Crystal; Space group; Case; Functional; E_f [eV/atom]; observed
Na6MgAl4SnO12; No. 5; -; r2SCAN; -2.56; -
Ti2VMo2Rh3C4; No. 194; -; r2SCAN; -0.46; -
Ta3Ru; No. 129; -; r2SCAN; -0.30; -
AgBiS2; No. 62; -; r2SCAN; -0.30; AgBiS2 (phase not stated): formation enthalpy = -118.6 kJ/mol (298 K, EMF)
NiHg; Pm-3m; -; r2SCAN; 0.23; -
Ba4As2Se; No. 122; -; r2SCAN; -1.67; -
As2O5; No. 92; -; HSE06; -1.12; As2O5 (amorphous): formation enthalpy = -925 kJ/mol (298.15 K)
SmTiO2N; No. 4; -; r2SCAN; -2.98; -
Cs2Mg3Te4; No. 72; -; r2SCAN+rVV10; -1.23; -
Sc2AuAl3; No. 166; NM calculation; r2SCAN; -0.66; -
Ti2CO; No. 141; -; r2SCAN; -1.93; -
Ta3Pd6Hg2; No. 71; -; r2SCAN+rVV10; -0.33; -
TaIr3Pd2; P4mm; -; r2SCAN; -0.44; -
NaCl-type SnAs; -; -; r2SCAN+rVV10; -0.09; -
KSbO3; No. 221; -; r2SCAN; -1.69; -
AlVSi7O18; P1; -; r2SCAN+rVV10; -2.99; -